Si(100)-(2×1) passivated with one H per dimer atom (two per dimer), etch step (*O)(*Si)(*SiH)SiH + HCl(g) → (*O)(*Si)SiHCl + *SiH2 (HCl breaking the Si-Si dimer bond; O inserted in one of its back bonds), A = 1.18 nm² per surface cell by HSE06-D3(BJ)//r2SCAN+rVV10 (remark: r2SCAN+rVV10 missed its lab check on barriers) -> energy barrier from the adsorbed state 1.64 eV, energy of the TS referenced to the separated reactants 1.30 eV, Eb,rev 2.55 eV
substrate-free HfO₂ film 8 cation layers thick, cut parallel to the (110) plane of the monoclinic P21/c crystal, per face and per 38 Å² cell: 1 O exchanged, each for 2 F by PBEsol on r2SCAN+rVV10 geometries (remark: not checked against measurements) -> E_surf (mean of both faces, relative to the crystal and free HF and H2O at 0 K) 0.40 J m⁻², total energy referenced to the monoclinic (P21/c) bulk crystal and isolated HF and H₂O at T = 0 K 118.9 meV per cation, oxygen-to-fluorine substitution energy of the bare film per O replaced by 2 F (reactant HF, byproduct H₂O, negative if favorable) -2.665 eV, magnitude of the vacuum-level step across the film 0.00 eV
tetragonal P42/nmc phase of Hf₀.₂₅Zr₀.₇₅O₂ with 1.56% of the O sublattice left vacant without charge compensation, stress-free, Zr₂₄Hf₈O₆₃ SQS supercell, one configuration by r2SCAN+rVV10 (remark: not checked against measurements) -> mean optical dielectric constant 5.21
Si₂N₂O, lattice O atom given an initial recoil energy, sinoite-type, a > b > c, coordinated by 2 Si, 200-atom cell, T = 0 K, initial velocity along [-0.25 0.08 -1], 75° from a bond vector toward a neighbor, aimed to miss the Si atom 4.8 Å ahead by 0.5 Å, one run at a recoil energy of 10.9 eV by r2SCAN molecular dynamics -> E_pot(t = 2.94 fs) − E_pot(perfect crystal) 0.68 eV, E_pot(t = 3.92 fs) − E_pot(perfect crystal) 1.09 eV, E_pot(t = 5.91 fs) − E_pot(perfect crystal) 2.00 eV, E_pot(t = 9.01 fs) − E_pot(perfect crystal) 3.53 eV, E_pot(t = 12.38 fs) − E_pot(perfect crystal) 5.17 eV, E_pot(t = 19.06 fs) − E_pot(perfect crystal) 7.56 eV